Relaxed structures from a DFT study of the gas-phase ligand exchange NbHF4 + BH3 → NbH2F3 + BH2F

They can include metastable forms and fragments. Learned potentials proposed many of the starting structures.

The reactants' complex (1 B, 4 F, 4 H and 1 Nb atoms, singlet), relaxed in ωB97X-D3(BJ):
10
pbc="F F F"
Nb -0.757 -0.681 -0.175
F -2.084 -0.331 -1.394
F -0.83 -2.286 0.712
F -1.606 0.242 1.19
F 0.416 -1.316 -1.462
H 0.873 -0.22 0.798
B 1.026 0.923 0.238
H 0.889 1.752 1.09
H 0.048 1.056 -0.579
H 2.025 0.861 -0.417

An intermediate (1 B, 4 F, 4 H and 1 Nb atoms, singlet), relaxed in ωB97X-D3(BJ):
10
pbc="F F F"
Nb -0.08 0.74 0.708
F -1.764 1.214 0.134
F -0.854 -1.186 0.273
F 0.013 2.253 1.788
F 0.848 -0.247 1.955
H 1.061 1.597 -0.24
B -0.014 -1.214 -0.952
H 0.596 -0.025 -0.873
H 0.879 -2.004 -0.851
H -0.684 -1.128 -1.942
